| compound | symmetry | experimental value | method | remark | zone-center LO phonon frequency [cm^-1] |
|---|---|---|---|---|---|
| orthorhombic YFeO3 | Pnma | - | revPBE | the highest of several in any direction | 544 |
| rock-salt TiN | - | - | DFT-HSE06 | the same as its TO mode, since it is a metal in this method | 550 |
| α-Cr2O3 | - | - | PBE+U | the highest of several in any direction | 688 |
| pyrochlore Nd2Zr2O7 | - | - | B3LYP | the highest of several | 664 |
| wulfenite (PbMoO4) | I41/a | - | PBE0 | the highest of several in any direction | 923 |
| rock-salt NbC | - | - | BEEF-vdW | the same as its TO mode, since it is a metal in this method | 514 |
| rock-salt EuS | - | zone-centre LO phonon 278 cm⁻¹ (cubic, 2 K, IR measurement) | revPBE+D3 | the same as its TO mode, since it is a metal in this method | 220 |
| wolframite-type MgWO4 | P2/c | - | DFT-r2SCAN | the highest of several in any direction | 932 |
| zircon-type TmPO4 | - | - | RPBE | the highest of several in any direction | 1124 |
| NaCl-type YbS | - | zone-centre LO phonon 272 cm⁻¹ (300 K) | revPBE+D3 | the same as its TO mode, since it is a metal in this method | 247 |
| orthorhombic PdSe2 | Pbca | - | HSEsol | the highest of several in any direction | 274 |
| orthorhombic GdFeO3 | - | - | r2SCAN+U | the highest of several in any direction; with HSE06's ε∞ | 651 |
| cubic perovskite KMgF3 | - | - | r2SCAN+rVV10 | the highest of several | 580 |
| Cs2SO4 | Pnma | - | r2SCAN+D4 | the highest of several in any direction | 1154 |
| Al2W3O12 | Pbcn | - | r2SCAN+D4 | the highest of several in any direction | 1065 |
| silver tungsten oxide (Ag2WO4) | Pnn2 | - | r2SCAN+D4 | the highest of several in any direction | 897 |